DFT results

SnGe11 (Pm), point defect Vac_Ge[0] (site 4 of 11), Sn-rich limit, 24-atom supercell / r²SCAN (remark: doubtful: a label or description may not fit the structure that was computed) / defect formation energy 1.79 eV
Zr3Ni2Si4 (C2/m), point defect Vac_Zr[0] (12-fold site), 27-atom simulation cell, with respect to the elemental phases / GGA-PBEsol / defect formation energy 4.33 eV
HMnCl3, point defect In_Mn in a sheet, 1 of 6 replaced / r²SCAN (remark: not the ground state; doubtful) / ionization potential 5.60 eV
Li2BaSiSTe2Se (Cm) / HSE / calculated band gap 2.16 eV
TiNb3C3(11-20) surface (R3m), 7.7 Å thick film / TM / calculated band gap 0.00 eV
Sc2Rh4ZnSn(10-10) surface (R-3m), 3.8 Å thick film / optPBE-vdW (remark: doubtful: it includes the strain energy of another functional's geometry) / surface energy 1.76 J/m²
NbNi2Al (P4/mmm) / MACE-MPA-0 (machine-learned potential) / elastic constant C44 115.4 GPa / Poisson's ratio (Hill average) 0.317 / longitudinal speed of sound in a polycrystal 6.396 km/s / transverse speed of sound in a polycrystal 3.312 km/s / elastic Debye temperature 467.8 K [measured: NbNi2Al (Heusler, Fm-3m): Debye temperature = 280 K]
Ca2Ag5Zn2 (P4/mmm), point defect Zn_Ca[0] (12-fold site), 36-atom simulation cell, with respect to the elemental phases / GGA-PBEsol / defect formation energy 0.61 eV